Compound, Symmetry, Case, Functional, Remark, ΔE_sub [eV]
Hf₄TiC₂N₃, Immm, "S incorporated on the C sublattice, 1 in 6", r²SCAN, -, 1.01
Ta₂MoPd, P4/mmm, "W incorporated on the Mo sublattice, 1 in 8", r²SCAN, -, 0.26
Sc2In2AlN5, R-3m, "Hf substituting for Sc, 1 in 8", r²SCAN, doubtful, 1.02
TiZnIn₂, P4/mmm, "Au incorporated on the Zn sublattice, 1 in 8", r²SCAN+SOC, doubtful: it includes the strain energy of another functional's geometry, -0.61
Pb₇STe₆, C2/m, "Sn incorporated on the Pb sublattice (site 4 of 4), 1 in 21", LDA, doubtful: it includes the strain energy of another functional's geometry, 0.16
TaW₄Mo, P2₁/m, "Sc incorporated on the Ta sublattice, 1 in 4", HSE06, -, 1.35
Ca2Ni3As4, P4mm, "P substituting for As (5-fold site), 1 in 16", HSE06, doubtful: it includes the strain energy of another functional's geometry, -0.35
La₂Zn₂AsSbO₂, P4mm, "In incorporated on the Zn sublattice, 1 in 8", rVV10, doubtful: it includes the strain energy of another functional's geometry, 1.03
AgAlTe₂, I4̄2d, "vanadium incorporated on the Ag sublattice, 1 in 8", PBEsol, -, 1.81
ordered Ga₀.₂₅Al₀.₇₅As, I4̄2m, "Zn incorporated on the Al sublattice (site 1 of 2), 1 in 15", BLYP, doubtful: it includes the strain energy of another functional's geometry, 1.64
Sc₄CSb₂, I4/mmm, "Sn incorporated on the Sb sublattice, 1 in 10", HSE06, -, 0.33
AlB2-type TiB₂, -, "Cl incorporated on the B sublattice, 1 in 16", PBEsol, -, 8.00